According to r2SCAN with spin–orbit coupling, conduction-band electrons in triclinic C16H22CdN4O8 in P-1 has a S (600 K, doping 1e+18 cm⁻³) of -693 μV K⁻¹, a S (600 K, doping 1e+19 cm⁻³) of -495 μV K⁻¹, a S (600 K, doping 1e+20 cm⁻³) of -296 μV K⁻¹ and a S (600 K, doping 1e+21 cm⁻³) of -89 μV K⁻¹.

According to r2SCAN with spin–orbit coupling, holes in monoclinic AgHfO5V in C2/c (remark: The holes are so heavy that they may hop rather than move in bands, which the calculation assumes) has a S (600 K, doping 1e+18 cm⁻³) of 804 μV K⁻¹, a S (600 K, doping 1e+19 cm⁻³) of 605 μV K⁻¹, a S (600 K, doping 1e+20 cm⁻³) of 406 μV K⁻¹ and a S (600 K, doping 1e+21 cm⁻³) of 205 μV K⁻¹.

According to HSE06 with spin–orbit coupling, holes in orthorhombic Hg2MgS3 in Cmc2_1 has a S (600 K, doping 1e+18 cm⁻³) of 680 μV K⁻¹, a S (600 K, doping 1e+19 cm⁻³) of 482 μV K⁻¹, a S (600 K, doping 1e+20 cm⁻³) of 288 μV K⁻¹ and a S (600 K, doping 1e+21 cm⁻³) of 123 μV K⁻¹.

At the r2SCAN with spin–orbit coupling level, conduction-band electrons in orthorhombic BaCuLaS2Te in Cmcm shows a S (600 K, doping 1e+18 cm⁻³) of -560 μV K⁻¹, a S (600 K, doping 1e+19 cm⁻³) of -363 μV K⁻¹, a S (600 K, doping 1e+20 cm⁻³) of -176 μV K⁻¹ and a S (600 K, doping 1e+21 cm⁻³) of -48 μV K⁻¹.

At the HSE06 with spin–orbit coupling level, conduction-band electrons in monoclinic Bi2O5Sr2 in P2_1/m shows a S (600 K, doping 1e+18 cm⁻³) of -675 μV K⁻¹, a S (600 K, doping 1e+19 cm⁻³) of -477 μV K⁻¹, a S (600 K, doping 1e+20 cm⁻³) of -281 μV K⁻¹ and a S (600 K, doping 1e+21 cm⁻³) of -101 μV K⁻¹.

According to HSE06 with spin–orbit coupling, conduction-band electrons in monoclinic Ca4GeN4 in P2_1/c has a S (600 K, doping 1e+18 cm⁻³) of -460 μV K⁻¹, a S (600 K, doping 1e+19 cm⁻³) of -267 μV K⁻¹ and a S (600 K, doping 1e+20 cm⁻³) of -104 μV K⁻¹.

According to HSE06 with spin–orbit coupling, holes in monoclinic BiGeTe3 in C2/m has a S (600 K, doping 1e+18 cm⁻³) of -31 μV K⁻¹, a S (600 K, doping 1e+19 cm⁻³) of -22 μV K⁻¹, a S (600 K, doping 1e+20 cm⁻³) of 56 μV K⁻¹ and a S (600 K, doping 1e+21 cm⁻³) of 64 μV K⁻¹.

According to r2SCAN with spin–orbit coupling, holes in monoclinic HfMgN4Sc2 in P2/m (remark: The undoped crystal's own electrons and holes change the coefficient by 10 μV/K or more up to 10¹⁸ per cm³ at 300 K, up to 10²⁰ at 600 K and up to 10²⁰ at 900 K, and the second set's often at heavier doping and lower temperature too. Those values, of which some even have their sign reversed, hang on the gap, and on giving electrons and holes the same relaxation time. r2SCAN usually makes a gap too narrow. HSE06 gives these bands a gap of 0.72 eV) has a S (600 K, doping 1e+18 cm⁻³) of -89 μV K⁻¹, a S (600 K, doping 1e+19 cm⁻³) of 39 μV K⁻¹, a S (600 K, doping 1e+20 cm⁻³) of 218 μV K⁻¹ and a S (600 K, doping 1e+21 cm⁻³) of 91 μV K⁻¹.

According to r2SCAN with spin–orbit coupling, conduction-band electrons in monoclinic ordered Bi2Te2.5S0.5 in Cm (remark: The undoped crystal's own electrons and holes change the coefficient by 10 μV/K or more up to 10¹⁹ per cm³ at 300 K, up to 10¹⁹ at 600 K and up to 10²⁰ at 900 K, and the second set's often at heavier doping and lower temperature too. Those values hang on the gap, and on giving electrons and holes the same relaxation time. r2SCAN usually makes a gap too narrow. HSE06 gives these bands a gap of 0.04 eV) has a S (600 K, doping 1e+18 cm⁻³) of -11 μV K⁻¹, a S (600 K, doping 1e+19 cm⁻³) of -49 μV K⁻¹ and a S (600 K, doping 1e+20 cm⁻³) of -90 μV K⁻¹.

At the r2SCAN with spin–orbit coupling level, holes in orthorhombic ScSe3Sn in Cmc2_1 (remark: The undoped crystal's own electrons and holes change the coefficient by 10 μV/K or more up to 10²¹ per cm³ at 300 K, up to 10²¹ at 600 K and up to 10²¹ at 900 K, and the second set's often at heavier doping and lower temperature too. Those values, of which some even have their sign reversed, hang on the overlap, and on giving electrons and holes the same relaxation time. r2SCAN can close a real gap. HSE06 gives these bands no gap) shows a S (600 K, doping 1e+18 cm⁻³) of 2 μV K⁻¹, a S (600 K, doping 1e+19 cm⁻³) of 2 μV K⁻¹, a S (600 K, doping 1e+20 cm⁻³) of 2 μV K⁻¹ and a S (600 K, doping 1e+21 cm⁻³) of -2 μV K⁻¹.

At the HSE06 with spin–orbit coupling level, holes in monoclinic Al14Ca11O32 in C2 (remark: The holes are so heavy that they may hop rather than move in bands, which the calculation assumes) shows a S (600 K, doping 1e+18 cm⁻³) of 737 μV K⁻¹, a S (600 K, doping 1e+19 cm⁻³) of 539 μV K⁻¹, a S (600 K, doping 1e+20 cm⁻³) of 339 μV K⁻¹ and a S (600 K, doping 1e+21 cm⁻³) of 129 μV K⁻¹.

According to HSE06 with spin–orbit coupling, holes in cubic Cs2B12H12 (cesium dodecaborate) in Fm-3 (remark: The holes are so heavy that they may hop rather than move in bands, which the calculation assumes) has a S (600 K, doping 1e+18 cm⁻³) of 929 μV K⁻¹, a S (600 K, doping 1e+19 cm⁻³) of 731 μV K⁻¹, a S (600 K, doping 1e+20 cm⁻³) of 533 μV K⁻¹ and a S (600 K, doping 1e+21 cm⁻³) of 335 μV K⁻¹.

According to HSE06 with spin–orbit coupling, holes in tetragonal silver indium selenide has a S (600 K, doping 1e+18 cm⁻³) of 578 μV K⁻¹, a S (600 K, doping 1e+19 cm⁻³) of 384 μV K⁻¹, a S (600 K, doping 1e+20 cm⁻³) of 213 μV K⁻¹ and a S (600 K, doping 1e+21 cm⁻³) of 95 μV K⁻¹.

According to HSE06 with spin–orbit coupling, holes in orthorhombic O4SeSiY2 in Pbcm has a S (600 K, doping 1e+18 cm⁻³) of 718 μV K⁻¹, a S (600 K, doping 1e+19 cm⁻³) of 520 μV K⁻¹, a S (600 K, doping 1e+20 cm⁻³) of 321 μV K⁻¹ and a S (600 K, doping 1e+21 cm⁻³) of 118 μV K⁻¹.

At the r2SCAN with spin–orbit coupling level, holes in LaB2C2 in P4/mbm (remark: The undoped crystal's own electrons and holes change the coefficient by 10 μV/K or more up to 10²¹ per cm³ at 300 K, up to 10²¹ at 600 K and up to 10²¹ at 900 K, and the second set's often at heavier doping and lower temperature too. Those values, of which some even have their sign reversed, hang on the overlap, and on giving electrons and holes the same relaxation time. r2SCAN can close a real gap) shows a S (600 K, doping 1e+18 cm⁻³) of -8 μV K⁻¹, a S (600 K, doping 1e+19 cm⁻³) of -8 μV K⁻¹, a S (600 K, doping 1e+20 cm⁻³) of -8 μV K⁻¹ and a S (600 K, doping 1e+21 cm⁻³) of -8 μV K⁻¹.

According to HSE06 with spin–orbit coupling, holes in rhombohedral CaF6Sn in R-3 (remark: The holes are so heavy that they may hop rather than move in bands, which the calculation assumes) has a S (600 K, doping 1e+18 cm⁻³) of 931 μV K⁻¹, a S (600 K, doping 1e+19 cm⁻³) of 732 μV K⁻¹, a S (600 K, doping 1e+20 cm⁻³) of 534 μV K⁻¹ and a S (600 K, doping 1e+21 cm⁻³) of 336 μV K⁻¹.

At the HSE06 with spin–orbit coupling level, conduction-band electrons in trigonal In2TeO6 (indium tellurate) in P321 shows a S (600 K, doping 1e+18 cm⁻³) of -406 μV K⁻¹, a S (600 K, doping 1e+19 cm⁻³) of -216 μV K⁻¹ and a S (600 K, doping 1e+20 cm⁻³) of -70 μV K⁻¹.

At the r2SCAN with spin–orbit coupling level, holes in cubic Ba2HfS6Zr in Fm-3m (remark: The undoped crystal's own electrons and holes change the coefficient by 10 μV/K or more up to 10¹⁹ per cm³ at 900 K, and the second set's often at heavier doping and lower temperature too. Those values, of which some even have their sign reversed, hang on the gap, and on giving electrons and holes the same relaxation time. r2SCAN usually makes a gap too narrow. HSE06 gives these bands a gap of 1.25 eV) shows a S (600 K, doping 1e+18 cm⁻³) of 710 μV K⁻¹, a S (600 K, doping 1e+19 cm⁻³) of 521 μV K⁻¹, a S (600 K, doping 1e+20 cm⁻³) of 325 μV K⁻¹ and a S (600 K, doping 1e+21 cm⁻³) of 140 μV K⁻¹.

At the HSE06 with spin–orbit coupling level, holes in triclinic Br10PdY6 in P-1 shows a S (600 K, doping 1e+18 cm⁻³) of 599 μV K⁻¹, a S (600 K, doping 1e+19 cm⁻³) of 444 μV K⁻¹, a S (600 K, doping 1e+20 cm⁻³) of 250 μV K⁻¹ and a S (600 K, doping 1e+21 cm⁻³) of 72 μV K⁻¹.

According to HSE06 with spin–orbit coupling, holes in orthorhombic C5H5Cs (cesium cyclopentadienide) in Pnma (remark: The holes are so heavy that they may hop rather than move in bands, which the calculation assumes) has a S (600 K, doping 1e+18 cm⁻³) of 846 μV K⁻¹, a S (600 K, doping 1e+19 cm⁻³) of 647 μV K⁻¹, a S (600 K, doping 1e+20 cm⁻³) of 449 μV K⁻¹ and a S (600 K, doping 1e+21 cm⁻³) of 249 μV K⁻¹.

At the r2SCAN with spin–orbit coupling level, holes in rhombohedral In6MoO12 in R-3 (remark: The holes are so heavy that they may hop rather than move in bands, which the calculation assumes) shows a S (600 K, doping 1e+18 cm⁻³) of 843 μV K⁻¹, a S (600 K, doping 1e+19 cm⁻³) of 645 μV K⁻¹, a S (600 K, doping 1e+20 cm⁻³) of 447 μV K⁻¹ and a S (600 K, doping 1e+21 cm⁻³) of 252 μV K⁻¹.

According to HSE06 with spin–orbit coupling, conduction-band electrons in LiNbO3-type O3PbZn has a S (600 K, doping 1e+18 cm⁻³) of -376 μV K⁻¹, a S (600 K, doping 1e+19 cm⁻³) of -190 μV K⁻¹ and a S (600 K, doping 1e+20 cm⁻³) of -60 μV K⁻¹.

At the HSE06 with spin–orbit coupling level, electrons in Ag5BiF8 in I-4m2 shows a S (600 K, doping 1e+18 cm⁻³) of -661 μV K⁻¹, a S (600 K, doping 1e+19 cm⁻³) of -463 μV K⁻¹, a S (600 K, doping 1e+20 cm⁻³) of -266 μV K⁻¹ and a S (600 K, doping 1e+21 cm⁻³) of -90 μV K⁻¹.

At the r2SCAN with spin–orbit coupling level, holes in rhombohedral Ca3F2O12Ta4 in R-3m shows a S (600 K, doping 1e+18 cm⁻³) of 795 μV K⁻¹, a S (600 K, doping 1e+19 cm⁻³) of 597 μV K⁻¹, a S (600 K, doping 1e+20 cm⁻³) of 398 μV K⁻¹ and a S (600 K, doping 1e+21 cm⁻³) of 202 μV K⁻¹.

At the HSE06 with spin–orbit coupling level, electrons in 3R-ZrCl2 in R3m shows a S (600 K, doping 1e+18 cm⁻³) of -703 μV K⁻¹, a S (600 K, doping 1e+19 cm⁻³) of -505 μV K⁻¹, a S (600 K, doping 1e+20 cm⁻³) of -309 μV K⁻¹ and a S (600 K, doping 1e+21 cm⁻³) of -131 μV K⁻¹.

According to HSE06 with spin–orbit coupling, holes in alpha-potassium tetrabromozincate has a S (600 K, doping 1e+18 cm⁻³) of 684 μV K⁻¹, a S (600 K, doping 1e+19 cm⁻³) of 486 μV K⁻¹, a S (600 K, doping 1e+20 cm⁻³) of 291 μV K⁻¹ and a S (600 K, doping 1e+21 cm⁻³) of 117 μV K⁻¹.

At the HSE06 with spin–orbit coupling level, conduction-band electrons in rhombohedral Bi2S2Te in R3m shows a S (600 K, doping 1e+18 cm⁻³) of -230 μV K⁻¹, a S (600 K, doping 1e+19 cm⁻³) of -203 μV K⁻¹ and a S (600 K, doping 1e+20 cm⁻³) of -92 μV K⁻¹.

According to r2SCAN with spin–orbit coupling, conduction-band electrons in orthorhombic AlCuS4Sn in Imma (remark: The undoped crystal's own electrons and holes change the coefficient by 10 μV/K or more up to 10¹⁹ per cm³ at 900 K, and the second set's often at heavier doping and lower temperature too. Those values hang on the gap, and on giving electrons and holes the same relaxation time. r2SCAN usually makes a gap too narrow. HSE06 gives these bands a gap of 1.46 eV) has a S (600 K, doping 1e+18 cm⁻³) of -595 μV K⁻¹, a S (600 K, doping 1e+19 cm⁻³) of -404 μV K⁻¹, a S (600 K, doping 1e+20 cm⁻³) of -210 μV K⁻¹ and a S (600 K, doping 1e+21 cm⁻³) of -60 μV K⁻¹.

According to r2SCAN with spin–orbit coupling, conduction-band electrons in orthorhombic Ba4In6O13 in Iba2 (remark: The undoped crystal's own electrons and holes change the coefficient by 10 μV/K or more up to 10¹⁸ per cm³ at 900 K, and the second set's often at heavier doping and lower temperature too. Those values hang on the gap, and on giving electrons and holes the same relaxation time. r2SCAN usually makes a gap too narrow. HSE06 gives these bands a gap of 1.65 eV) has a S (600 K, doping 1e+18 cm⁻³) of -424 μV K⁻¹, a S (600 K, doping 1e+19 cm⁻³) of -232 μV K⁻¹ and a S (600 K, doping 1e+20 cm⁻³) of -82 μV K⁻¹.

According to r2SCAN with spin–orbit coupling, holes in ZnBeTe2 in I-42d has a S (600 K, doping 1e+18 cm⁻³) of 543 μV K⁻¹, a S (600 K, doping 1e+19 cm⁻³) of 347 μV K⁻¹, a S (600 K, doping 1e+20 cm⁻³) of 166 μV K⁻¹ and a S (600 K, doping 1e+21 cm⁻³) of 58 μV K⁻¹.

At the HSE06 with spin–orbit coupling level, conduction-band electrons in orthorhombic IrLaO3 in Pnma shows a S (600 K, doping 1e+18 cm⁻³) of -738 μV K⁻¹, a S (600 K, doping 1e+19 cm⁻³) of -540 μV K⁻¹, a S (600 K, doping 1e+20 cm⁻³) of -345 μV K⁻¹ and a S (600 K, doping 1e+21 cm⁻³) of -173 μV K⁻¹.

At the r2SCAN with spin–orbit coupling level, electrons in PtGeSeS2 in C2/m shows a S (600 K, doping 1e+18 cm⁻³) of -479 μV K⁻¹, a S (600 K, doping 1e+19 cm⁻³) of -285 μV K⁻¹, a S (600 K, doping 1e+20 cm⁻³) of -123 μV K⁻¹ and a S (600 K, doping 1e+21 cm⁻³) of -79 μV K⁻¹.